Calculated properties

Compound & Symmetry & Case & Functional & Remark & Result \\
\hline
CsHg & P-1 & r2SCAN structure, axes a < b < c & r2SCAN + spin-orbit coupling & - & ρλ (constant λ, from direction-averaged σ) 54.7 ×10⁻¹⁶ Ω m² \\
LaPt2B & P6222, No. 180 & geometry optimized at the r²SCAN level & DFT-PBEsol & - & ρ₀λ product along a (constant mean free path approximation) 35.9 ×10⁻¹⁶ Ω m²; ρ₀λ product along c (constant mean free path approximation) 21.2 ×10⁻¹⁶ Ω m²; ρλ (constant λ, from direction-averaged σ) 29.2 ×10⁻¹⁶ Ω m² \\
Li2AuSb & F-43m, No. 216 & geometry optimized at the r²SCAN level & LAK & the lattice has imaginary phonons at 295 K in one or more functionals & product of bulk resistivity and electron mean free path, ρ₀λ, for constant mean free path 135 ×10⁻¹⁶ Ω m² \\
L12 PtCu3 & - & geometry optimized at the r²SCAN level & DFT-PBEsol & - & product of bulk resistivity and electron mean free path, ρ₀λ, for constant mean free path 8.74 ×10⁻¹⁶ Ω m² \\
Ba2Pd5Ge4 & Cmce & r2SCAN structure, axes c < a < b & DFT-HSE06 & - & ρ₀λ product along a (constant mean free path approximation) 29.3 ×10⁻¹⁶ Ω m²; (ρ₀λ)_b, constant mean free path 43.7 ×10⁻¹⁶ Ω m²; ρ₀λ product along c (constant mean free path approximation) 21.2 ×10⁻¹⁶ Ω m²; ρλ (constant λ, from direction-averaged σ) 28.8 ×10⁻¹⁶ Ω m² \\
TiNi2Cu & Pmmn, No. 59 & in the setting with a < b & LAK & not checked against measurements & ρ₀λ product along a (constant mean free path approximation) 9.09 ×10⁻¹⁶ Ω m²; (ρ₀λ)_b, constant mean free path 10.3 ×10⁻¹⁶ Ω m²; ρ₀λ product along c (constant mean free path approximation) 22.0 ×10⁻¹⁶ Ω m²; orientation-averaged ρ₀λ figure of merit in the constant-mean-free-path approximation 11.9 ×10⁻¹⁶ Ω m² \\
Zr5Pb3Sn & P63/mcm & r2SCAN structure & DFT-PBEsol & - & ρ₀λ product along a (constant mean free path approximation) 35.6 ×10⁻¹⁶ Ω m²; ρ₀λ product along c (constant mean free path approximation) 14.3 ×10⁻¹⁶ Ω m²; ρλ (constant λ, from direction-averaged σ) 23.8 ×10⁻¹⁶ Ω m² \\
L12 ScGa3 & - & geometry optimized at the r²SCAN level & r2SCAN + spin-orbit coupling & - & product of bulk resistivity and electron mean free path, ρ₀λ, for constant mean free path 9.25 ×10⁻¹⁶ Ω m² \\
Pd4S & P-421c & r2SCAN structure & r2SCAN + spin-orbit coupling & - & ρ₀λ product along a (constant mean free path approximation) 18.7 ×10⁻¹⁶ Ω m²; ρ₀λ product along c (constant mean free path approximation) 35.5 ×10⁻¹⁶ Ω m²; ρλ (constant λ, from direction-averaged σ) 22.2 ×10⁻¹⁶ Ω m² \\
LiCaPb & P-6m2 & r2SCAN structure & r2SCAN + spin-orbit coupling & - & ρ₀λ product along a (constant mean free path approximation) 36.8 ×10⁻¹⁶ Ω m²; ρ₀λ product along c (constant mean free path approximation) 58.1 ×10⁻¹⁶ Ω m²; ρλ (constant λ, from direction-averaged σ) 41.9 ×10⁻¹⁶ Ω m² \\
LaNiSn2 & Cmcm & r2SCAN structure, axes a < c < b & DFT-r2SCAN & - & ρ₀λ product along a (constant mean free path approximation) 16.6 ×10⁻¹⁶ Ω m²; (ρ₀λ)_b, constant mean free path 24.2 ×10⁻¹⁶ Ω m²; ρ₀λ product along c (constant mean free path approximation) 15.5 ×10⁻¹⁶ Ω m²; ρλ (constant λ, from direction-averaged σ) 18.1 ×10⁻¹⁶ Ω m² \\
AgMo6Se8 & R-3, No. 148 & geometry optimized at the r²SCAN level & LAK & - & ρ₀λ product along a (constant mean free path approximation) 41.9 ×10⁻¹⁶ Ω m²; ρ₀λ product along c (constant mean free path approximation) 36.5 ×10⁻¹⁶ Ω m²; ρλ (constant λ, from direction-averaged σ) 40.0 ×10⁻¹⁶ Ω m² \\
gamma''-NbNi3 & I4/mmm & r2SCAN structure & LAK & - & ρ₀λ product along a (constant mean free path approximation) 12.3 ×10⁻¹⁶ Ω m²; ρ₀λ product along c (constant mean free path approximation) 16.2 ×10⁻¹⁶ Ω m²; ρλ (constant λ, from direction-averaged σ) 13.4 ×10⁻¹⁶ Ω m² \\
AuCd3 & P63cm & r2SCAN structure & DFT-HSE06 & - & ρ₀λ product along a (constant mean free path approximation) 14.6 ×10⁻¹⁶ Ω m²; ρ₀λ product along c (constant mean free path approximation) 18.7 ×10⁻¹⁶ Ω m²; ρλ (constant λ, from direction-averaged σ) 15.8 ×10⁻¹⁶ Ω m² \\
C11b Hf2Cu & - & geometry optimized at the r²SCAN level & r2SCAN + spin-orbit coupling & - & ρ₀λ product along a (constant mean free path approximation) 16.6 ×10⁻¹⁶ Ω m²; ρ₀λ product along c (constant mean free path approximation) 30.8 ×10⁻¹⁶ Ω m²; ρλ (constant λ, from direction-averaged σ) 19.6 ×10⁻¹⁶ Ω m² \\
buckhornite (Pb2BiAuTe2S3) & - & structure optimized with r2SCAN, axes chosen so that b > c > a & r2SCAN + spin-orbit coupling & without dispersion, so weakly bound layers or chains may lie too far apart & ρ₀λ product along a (constant mean free path approximation) 54.0 ×10⁻¹⁶ Ω m²; (ρ₀λ)_b, constant mean free path 68.1 ×10⁻¹⁶ Ω m²; ρ₀λ product along c (constant mean free path approximation) 3430 ×10⁻¹⁶ Ω m²; ρλ (constant λ, from direction-averaged σ) 89.6 ×10⁻¹⁶ Ω m² \\
Sr2Pt2In & C2/c & r2SCAN structure, axes b < c < a & DFT-PBEsol & - & ρλ (constant λ, from direction-averaged σ) 33.9 ×10⁻¹⁶ Ω m² \\
Ni2B & I4/mcm & r2SCAN structure & DFT-HSE06 & - & ρ₀λ product along a (constant mean free path approximation) 8.94 ×10⁻¹⁶ Ω m²; ρ₀λ product along c (constant mean free path approximation) 6.10 ×10⁻¹⁶ Ω m²; ρλ (constant λ, from direction-averaged σ) 7.74 ×10⁻¹⁶ Ω m² \\
Zr6PtSb2 & P-62m & r2SCAN structure & DFT-HSE06 & - & ρ₀λ product along a (constant mean free path approximation) 76.7 ×10⁻¹⁶ Ω m²; ρ₀λ product along c (constant mean free path approximation) 7.39 ×10⁻¹⁶ Ω m²; ρλ (constant λ, from direction-averaged σ) 18.6 ×10⁻¹⁶ Ω m² \\
titanium aluminum carbide 312 (Ti3AlC2) & P63/mmc, No. 194 & - & LAK & not checked against measurements & ρ₀λ product along a (constant mean free path approximation) 15.0 ×10⁻¹⁶ Ω m²; ρ₀λ product along c (constant mean free path approximation) 67.2 ×10⁻¹⁶ Ω m²; orientation-averaged ρ₀λ figure of merit in the constant-mean-free-path approximation 20.2 ×10⁻¹⁶ Ω m² \\
Nb3B4 & Immm, No. 71 & crystal structure from r²SCAN, cell edges a, b, c in order of increasing length & DFT-HSE06 & - & ρ₀λ product along a (constant mean free path approximation) 8.83 ×10⁻¹⁶ Ω m²; (ρ₀λ)_b, constant mean free path 11.1 ×10⁻¹⁶ Ω m²; ρ₀λ product along c (constant mean free path approximation) 12.9 ×10⁻¹⁶ Ω m²; ρλ (constant λ, from direction-averaged σ) 10.7 ×10⁻¹⁶ Ω m² \\
CrB-type calcium monosilicide & - & r2SCAN-relaxed structure, c < a < b & DFT-HSE06 & - & ρ₀λ product along a (constant mean free path approximation) 32.1 ×10⁻¹⁶ Ω m²; (ρ₀λ)_b, constant mean free path 55.5 ×10⁻¹⁶ Ω m²; ρ₀λ product along c (constant mean free path approximation) 23.8 ×10⁻¹⁶ Ω m²; ρλ (constant λ, from direction-averaged σ) 32.9 ×10⁻¹⁶ Ω m² \\
Ba & Cmcm & r2SCAN structure, axes a < c < b & DFT-r2SCAN & the structure isn't fully relaxed; the lattice has imaginary phonons at 295 K in one or more functionals & ρ₀λ product along a (constant mean free path approximation) 31.7 ×10⁻¹⁶ Ω m²; (ρ₀λ)_b, constant mean free path 34.9 ×10⁻¹⁶ Ω m²; ρ₀λ product along c (constant mean free path approximation) 31.2 ×10⁻¹⁶ Ω m²; ρλ (constant λ, from direction-averaged σ) 32.5 ×10⁻¹⁶ Ω m² \\
cubic zirconium trialuminide & - & geometry optimized at the r²SCAN level & DFT-PBEsol & - & product of bulk resistivity and electron mean free path, ρ₀λ, for constant mean free path 9.53 ×10⁻¹⁶ Ω m² \\
KCu4As2 & R-3m, No. 166 & geometry optimized at the r²SCAN level & DFT-r2SCAN & - & ρ₀λ product along a (constant mean free path approximation) 14.1 ×10⁻¹⁶ Ω m²; ρ₀λ product along c (constant mean free path approximation) 1550 ×10⁻¹⁶ Ω m²; ρλ (constant λ, from direction-averaged σ) 21.1 ×10⁻¹⁶ Ω m² \\
YB4 & P4/mbm & r2SCAN structure & r2SCAN + spin-orbit coupling & - & ρ₀λ product along a (constant mean free path approximation) 41.5 ×10⁻¹⁶ Ω m²; ρ₀λ product along c (constant mean free path approximation) 19.9 ×10⁻¹⁶ Ω m²; ρλ (constant λ, from direction-averaged σ) 30.5 ×10⁻¹⁶ Ω m² \\
YNiP & P63/mmc, No. 194 & geometry optimized at the r²SCAN level & DFT-HSE06 & - & ρ₀λ product along a (constant mean free path approximation) 18.0 ×10⁻¹⁶ Ω m²; ρ₀λ product along c (constant mean free path approximation) 20.3 ×10⁻¹⁶ Ω m²; ρλ (constant λ, from direction-averaged σ) 18.7 ×10⁻¹⁶ Ω m² \\
NbRh3 & P63/mmc & - & DFT-PBEsol & not checked against measurements & ρ₀λ product along a (constant mean free path approximation) 9.87 ×10⁻¹⁶ Ω m²; ρ₀λ product along c (constant mean free path approximation) 7.99 ×10⁻¹⁶ Ω m²; orientation-averaged ρ₀λ figure of merit in the constant-mean-free-path approximation 9.15 ×10⁻¹⁶ Ω m² \\
V3B2 & P4/mbm & - & DFT-PBEsol & not checked against measurements & ρ₀λ product along a (constant mean free path approximation) 15.9 ×10⁻¹⁶ Ω m²; ρ₀λ product along c (constant mean free path approximation) 9.69 ×10⁻¹⁶ Ω m²; orientation-averaged ρ₀λ figure of merit in the constant-mean-free-path approximation 13.1 ×10⁻¹⁶ Ω m² \\
YAu2Si2 & I4/mmm, No. 139 & - & LAK & not checked against measurements & ρ₀λ product along a (constant mean free path approximation) 18.4 ×10⁻¹⁶ Ω m²; ρ₀λ product along c (constant mean free path approximation) 16.2 ×10⁻¹⁶ Ω m²; orientation-averaged ρ₀λ figure of merit in the constant-mean-free-path approximation 17.6 ×10⁻¹⁶ Ω m² \\
Li2AuSn & F-43m & r2SCAN structure & LAK & - & product of bulk resistivity and electron mean free path, ρ₀λ, for constant mean free path 12.0 ×10⁻¹⁶ Ω m² \\
high-temperature LaIr2Si2 & - & geometry optimized at the r²SCAN level & LAK & - & ρ₀λ product along a (constant mean free path approximation) 11.7 ×10⁻¹⁶ Ω m²; ρ₀λ product along c (constant mean free path approximation) 37.2 ×10⁻¹⁶ Ω m²; ρλ (constant λ, from direction-averaged σ) 15.1 ×10⁻¹⁶ Ω m² \\